With r2SCAN+rVV10, we obtain for a shorted Hf0.5Zr0.5O2-based FeCAP (Pca21 phase, (111) orientation) with Pt(111) electrodes (6 cation planes thick, ordered alloy, fcc Pt strained to fit the film, abrupt single-domain model, polarization counted from cubic fluorite, with 1/2 N added for each outermost cation at its top interface, polarized away from the top interface, planes counted from the interface that the polarization points away from) (remark: not checked against measurements; an electrode reconstructed) an average Bader charge of the cations in cation plane 1 of 2.64 e, an average Bader charge of the cations in cation plane 2 of 2.68 e, an average Bader charge of the cations in cation plane 3 of 2.67 e, an average Bader charge of the cations in cation plane 4 of 2.67 e, an average Bader charge of the cations in cation plane 5 of 2.67 e and an average Bader charge of the cations in cation plane 6 of 2.58 e.
Calculations on interstitial oxygen in amorphous gallium zinc oxide (Ga:Zn = 2:1) (charge 0, as a peroxide ion, with O bonded to Ga at 1.90 Å, and O bonded to Zn at 2.05 Å, Zn at 2.08 Å, Ga at 2.19 Å) with r²SCAN (remark: a learned potential made the glass) yield a bond distance R_O–O of 1.493 Å, a highest harmonic LVM wavenumber of the defect in a rigid host of 855 cm^-1 and an average net Bader charge on that O of -0.71 e.
Calculations on a free-standing 1.36 nm diameter [110] nanowire of Al3Zr (zirconium trialuminide) in I4/mmm, no. 139 (D023 structure, 48 atoms per repeat, as Al36Zr12) with r²SCAN (remark: not checked against measurements; magnetic here, unlike the bulk, perhaps spuriously) yield an energy ΔE above the bulk crystalline phase (T = 0 K) of 0.556 eV atom⁻¹ and an excess energy per unit nominal surface area at 0 K of 1.77 J m-2.
Calculations on an O atom (bonded to 2 In and 1 Zn; 2.95 Å from the defect) at an O vacancy holding one H (charge +1; as H on metal; the missing O was bonded to 3 In; nearest metals In at 2.0 Å, In at 2.5 Å, In at 3.2 Å, In at 3.3 Å and Ga at 3.5 Å) in a-InGaZnO (In:Ga:Zn = 3:2:1) with r²SCAN (remark: such values missed their lab check; a learned potential made the glass) yield a C_Q (e²qQ/h) of ¹⁷O of 4.36 MHz and a quadrupolar asymmetry parameter ηQ of 0.43.
With LAK on r2SCAN geometries, we obtain for an In atom (bonded to 5 O; 3.24 Å from the defect) at an O vacancy holding one H (charge +1; as H on metal; the missing O was bonded to 1 In, 1 Ga and 1 Zn; nearest metals In at 1.7 Å, Zn at 2.1 Å, Ga at 2.4 Å, In at 3.2 Å and In at 3.4 Å) in a-InGaZnO (In:Ga:Zn = 2:3:1) (remark: such values missed their lab check, which had only other elements; a learned potential made the glass; includes a lasting rearrangement of the glass) a ¹¹⁵In quadrupolar coupling constant C_Q of -132 MHz.
Calculations on 1T-HfS2 monolayer, free-standing, with one top-side S point vacancy and one Pb atom with HSE06+rVV10 on r2SCAN+rVV10 geometries (remark: the same calculation in r2SCAN+rVV10 missed its lab check) yield a binding strength at the deepest site, measured from the isolated atom (positive if bound) of 3.08 eV, a relative energy of the permeation transition state (reference: isolated atom) of 1.46 eV, an energy change from an adatom on the pristine sheet to the most stable site of -1.27 eV and an energy relative to an adatom on the pristine sheet at the transition state for passing through of 3.27 eV.
With PBEsol ΔSCF on r2SCAN+rVV10 geometries, we obtain for a surface Zr atom (bonded to 6 O; 1.8 Å below the adsorbate-free surface's top heavy atom) beside intact adsorbed Ti(NMe2)4 on hydroxylated monoclinic ZrO2(-111), with 4.5 bridging OH per nm² (coverage 0.75 per nm²) (remark: its lab check passed, but had no case like this; a bond of the surface opens; less sure for a transition metal in a compound) an EB(Zr 3d5/2) − EB(substrate Zr 3d5/2) of 0.13 eV.
Calculations on C migration by the interstitial mechanism in Os in P63/mmc (in the fastest direction, along [001], under 1 bar each of CH4 and H2, as if the solution stayed dilute and no compound formed) with PBEsol + harmonic transition-state theory on rescaled r2SCAN geometries and vibrations (remark: the same calculation in r2SCAN missed its lab check on diffusivities) yield a log10 permeability in atoms/(m·s) at 100 °C of -47.1, a log10 permeability in atoms/(m·s) at 400 °C of -13.8 and a log10 permeability in atoms/(m·s) at 800 °C of 1.9.